formula & symmetry & case & functional & result \\
\hline
ZrAu & #129 & (100) surface, 12.3 Å slab & r2SCAN & mean density of states in a window of roughly ±0.2 eV centred on E$_F$ 0.659 states/eV per atom \\
Ba$_3$Zn$_2$P$_4$ & #12 & zinc-site silver (Ag$_{\mathrm{Zn}}$), substitution level 1/8 & r2SCAN & unit-cell parameter a 16.70 Å; b-axis lattice constant 4.347 Å; lattice parameter c 7.053 Å; average distance from the dopant site to its 4 nearest neighbors 2.658 Å; relative change in volume per atom 0.599 % \\
Pt$_3$GeBi$_5$ & #157 & - & PET-OMAD-S (machine-learned potential) & heat of formation -0.2 eV/atom \\
ordered HfGe$_{0.5}$Si$_{0.5}$O$_4$ & #65 & - & r2SCAN & computed largest energy gap near the Fermi level 2.242 eV; computed highest occupied to lowest unoccupied eigenvalue gap 2.242 eV \\